Computed values

Q: What does DFT (r2SCAN) give for Ba2LaF8 (Immm, orthorhombic) (remark: has imaginary modes; without LO-TO splitting)?
A: The highest optical phonon frequency at Γ is 393 cm^-1.